Simulation summary

vdW-DF-cx predicts that In4Ga2P3Sb2As (space group Cm) has a volume of 27.6 Å³/atom. PBEsol gives Bi2MnAlO6 (space group Amm2, orthorhombic) a net magnetic moment of 0.40 μB/atom. PBE predicts that Zr3Fe3Ge2Si10 (space group P2, monoclinic) has a formation energy of -0.22 eV/atom. r2SCAN predicts that LaIr3GeSi (space group P-6m2) has a density of states within about 0.4 eV of the Fermi level of 0.275 states/eV per atom.